At the one-shot HSE06 on r2SCAN+rVV10 orbitals and geometries level, a vacuum-separated Hf0.5Zr0.5O2 (100) slab containing 6 cation planes and constructed from the antipolar orthorhombic structure (space group Pbca) (indexed on a 10.0 × 5.2 × 5.1 Å cell, Hf and Zr in alternate planes, with 1 × (3 O replaced by 2 N) on each face per 27 Å² cell) (remark: not checked against measurements; the bare film is only metastable) shows an oxygen-to-nitrogen exchange reaction energy of the bare film with NH3, evolving H2O, per 3 O replaced by 2 N (negative when favoured) of 4.572 eV and an ionisation energy change ΔIE from the bare film (bulk band-edge reference, two-face average) of -1.01 eV. At the r2SCAN+rVV10 level, an isolated slab with 8 metal-atom layers built from bulk ferroelectric Pca21 HfO2 in the (011) orientation (polar direction c, 37 Å² surface cell with 1 H⁺ attached to the negative face and 1 OH⁻ to the positive face) (remark: not checked against measurements; the bare film is only metastable) shows a H2O adsorption energy per pair of charges placed on the faces, relative to the clean slab (negative if exothermic) of -3.163 eV. According to r2SCAN+rVV10, a vacuum-separated ZrO2 (010) slab containing 6 cation planes and constructed from the antipolar orthorhombic structure (space group Pbca) (5 adsorbed H2O per face per 51 Å² surface unit cell, indices based on a 10.1 × 5.3 × 5.1 Å unit cell) (remark: this method missed its lab check; the bare film is only metastable) has an adsorption energy per H2O relative to the bare film (negative if favorable) of -1.437 eV.